Calculated properties

(2×2)-O_fcc/Ir(111) at θ_O = 0.25, surface Ir atom (bonded to 9 Ir, and to Si of the adsorbate; 1.2 Å below the adsorbate-free surface's top heavy atom) beside reacted SiH3(NEt2) (split into C4H11NSi (on Ir and O), OH (with O from the slab, with no bond to the surface) and H (on Ir)), coverage 0.98 per nm² | RPBE ΔSCF on r2SCAN+rVV10 geometries (remark: its lab check passed, but had no case like this; other products may be lower) | binding energy of the Ir 4f7/2 photoemission line (zero at the Fermi level, calibrated using one measured line): 60.58 eV | ΔEB(Ir 4f7/2) relative to the substrate line: -0.23 eV